Calculated properties

Calculations on the gas-phase dissociation Rh(EtCp)(C2H4)2⁻ → Rh(C2H4)2 + EtCp⁻ with ωB97M-V//ωB97X-D3(BJ) (remark: not checked against measurements; the ion is at best metastable) yield an energy of dissociation at 0 K of 1.56 eV.